{"formula": "B3 BeTe", "case": "+6.75% shear strain between [110] and [001]", "xc": "r2SCAN meta-GGA", "E_strain [meV atom⁻¹]": 16.84, "shear stress τ [GPa]": 3.530}
{"formula": "RbCdAsF6", "sg": "#149", "xc": "DFT-LDA", "computed E_gap [eV]": 4.0}
{"formula": "Sr2FeTaO6 (strontium iron tantalum oxide)", "sg": "#225", "xc": "DFT (PBEsol)", "remark": "not the ground state", "lowest q = 0 optical phonon frequency ν_opt (minus sign if imaginary) [1/cm]": -130.8}
{"formula": "CoSnCl5F", "sg": "#1", "xc": "HSE06 hybrid DFT", "lowest q = 0 optical phonon frequency ν_opt (minus sign if imaginary) [1/cm]": 79.97}